Simulation summary

Within PBEsol (partly with r2SCAN force constants) + T-matrix and Boltzmann transport, a Si interstitial defect (Si_i) in zinc-blende BN (uncharged defects, concentration 1×10^20 cm^-3) (remark: the same calculation in r2SCAN missed its lab check; from a small supercell, whose images affect the defect strongly) is found to have a lattice thermal conductivity κ_L at 300 K with the defect modeled as a massless force-constant perturbation of 255 W/m·K. La on Si's site in β-Si3N4 in P63/m (charge -1, La relaxed off the site, like an interstitial beside a vacancy, no free-carrier scattering, averaged over directions) was studied in HSE06 (partly with r2SCAN force constants) + T-matrix and Boltzmann transport (remark: the same calculation in r2SCAN missed its lab check on dopants that give free carriers; the defect's scattering is probably a little low; rough, as it's largely extrapolated to long waves; this method makes the pure crystal's conductivity far too high), where its lattice thermal conductivity κ_L (300 K, 1e21 defects/cm³) equals 16.6 W/m·K. Within r2SCAN + T-matrix and Boltzmann transport, Li on Si's site in diamond cubic Si in Fd-3m (charge -1, 2 unpaired electrons, no free-carrier scattering) (remark: this method missed its lab check on dopants that give free carriers; leaves out scattering by the defect's spin or reorientation; rough, as it's largely extrapolated to long waves; rough, as its electronic state depends on the k-points; rough, as an atom is too loosely held to be harmonic) is found to have a lattice thermal conductivity κ_L (300 K, 1e21 defects/cm³) of 11.8 W/m·K. A substitutional Zn impurity at the Sn site (ZnSn) in rutile SnO2 in P4_2/mnm, no. 136 (defects of charge -2 at 1×10²⁰ cm⁻³, no scattering by free electrons or holes, mean over crystal directions) was studied in PBEsol (partly with r2SCAN force constants) + T-matrix and Boltzmann transport (remark: the same calculation in r2SCAN missed its lab check on dopants that give free carriers; the defect's scattering is probably a little low; the change in the bonds probably reaches beyond the atoms calculated), where its LTC at 300 K with the defect modelled solely by changes in interatomic force constants equals 28.6 W/m·K. N on O's site in beta-Ga2O3 in C2/m (threefold (two tetrahedral Ga neighbors) O site, charge -1, no free-carrier scattering, 1e20 defects/cm³, axes b < c < a) was studied in r2SCAN + T-matrix and Boltzmann transport (remark: this method missed its lab check on dopants that give free carriers; the defect's scattering is probably a little low), where its lattice thermal conductivity along the a axis at 300 K equals 13.9 W/m·K, its lattice contribution to the thermal conductivity along [010] at 300 K equals 22.5 W/m·K and its lattice thermal conductivity κ_L along c* at 300 K equals 17.9 W/m·K. Within PBEsol (partly with r2SCAN force constants) + T-matrix and Boltzmann transport, a substitutional Fe impurity at the C site (FeC) in 4H-SiC in P6_3mc, no. 186 (polytype 4H, Fe relaxed away from the quasi-cubic C position, defect charge +2, 2 unpaired electrons, 1×10²⁰ defects per cm³, phonon scattering by carriers excluded, mean over directions) (remark: the same calculation in r2SCAN missed its lab check on dopants that give free carriers; the defect's scattering is probably a little low; leaves out scattering by the defect's spin or reorientation; may not be converged in the phonon mesh; from a small supercell, whose images affect the defect strongly; rough, as it relaxed to another structure than r2SCAN's; that move may be an artifact of one k-point; sensitive to a small gap between the defect's levels) is found to have a phonon thermal conductivity k_ph at 300 K for a Casimir length of 20 nm of 20.3 W/m·K, a phonon thermal conductivity k_ph at 300 K for a Casimir length of 100 nm of 35.6 W/m·K and a phonon thermal conductivity k_ph at 300 K for a Casimir length of 1000 nm of 53.6 W/m·K. A C interstitial defect (C_i) in MgO (charge q = 0, 2S = 2) was studied in PBEsol (partly with r2SCAN force constants) + T-matrix and Boltzmann transport (remark: the same calculation in r2SCAN missed its lab check; leaves out scattering by the defect's spin or reorientation), where its lattice thermal conductivity at 300 K for a defect concentration of 1 × 10¹⁷ cm⁻³ equals 54.2 W/m·K, its phononic thermal conductivity at 300 K with 1 × 10¹⁸ defects per cubic centimeter equals 54.0 W/m·K, its lattice thermal conductivity at 300 K for a defect concentration of 1 × 10¹⁹ cm⁻³ equals 51.7 W/m·K, its κ_latt(300 K) at a defect concentration of 1×10²⁰ cm⁻³ equals 38.8 W/m·K and its lattice thermal conductivity κ_L (300 K, 1e21 defects/cm³) equals 17.5 W/m·K. Within r2SCAN + T-matrix and Boltzmann transport, a substitutional Ga dopant (GaGe) in Ge (charge state -1, free-carrier scattering neglected) (remark: this method missed its lab check on dopants that give free carriers) is found to have a lattice thermal conductivity at 300 K for a defect concentration of 1 × 10¹⁷ cm⁻³ of 60.4 W/m·K, a phononic thermal conductivity at 300 K with 1 × 10¹⁸ defects per cubic centimeter of 60.3 W/m·K, a lattice thermal conductivity at 300 K for a defect concentration of 1 × 10¹⁹ cm⁻³ of 60.0 W/m·K, a κ_latt(300 K) at a defect concentration of 1×10²⁰ cm⁻³ of 57.0 W/m·K and a lattice thermal conductivity κ_L (300 K, 1e21 defects/cm³) of 43.3 W/m·K. A substitutional Sb impurity at the Be site (SbBe) in wurtzite BeO in P6_3mc, no. 186 (net charge +1 per defect, number density 1 x 10^20/cm^3, scattering by free charge carriers excluded) was studied in PBEsol (partly with r2SCAN force constants) + T-matrix and Boltzmann transport (remark: the same calculation in r2SCAN missed its lab check on dopants that give free carriers; the defect's scattering is probably a little low), where its 300 K lattice thermal conductivity k_⊥c equals 111 W/m·K and its κ_L ∥ c at 300 K equals 122 W/m·K. A substitutional La impurity at the In site (LaIn) in InP (uncharged defects, concentration 1×10^20 cm^-3) was studied in PBEsol (partly with r2SCAN force constants) + T-matrix and Boltzmann transport (remark: the same calculation in r2SCAN missed its lab check; from a small supercell, whose images affect the defect strongly), where its phonon thermal conductivity k_ph at 300 K for a Casimir length of 20 nm equals 3.38 W/m·K, its phonon thermal conductivity k_ph at 300 K for a Casimir length of 100 nm equals 6.56 W/m·K and its phonon thermal conductivity k_ph at 300 K for a Casimir length of 1000 nm equals 10.6 W/m·K. Within r2SCAN + T-matrix and Boltzmann transport, boron replacing zinc in rhombohedral IGZO in R3m (ordered model, q = +1, n$_{def}$ = 1×10²⁰ cm⁻³, without phonon-carrier scattering) (remark: this method missed its lab check on dopants that give free carriers; the defect's scattering is probably a little low; the real, disordered material conducts heat much less well) is found to have a 300 K lattice thermal conductivity k_⊥c of 21.4 W/m·K and a κ_L ∥ c at 300 K of 16.6 W/m·K. A substitutional Na dopant (NaC) in diamond (C) (q = +1, 2 unpaired spins, without phonon-carrier scattering) was studied in PBEsol (partly with r2SCAN force constants) + T-matrix and Boltzmann transport (remark: the same calculation in r2SCAN missed its lab check on dopants that give free carriers; leaves out scattering by the defect's spin or reorientation; rough, as it's largely extrapolated to long waves; rough, as its spin state depends on the k-points; sensitive to a small gap between the defect's levels), where its lattice thermal conductivity κ_L (300 K, 1e21 defects/cm³) equals 154 W/m·K.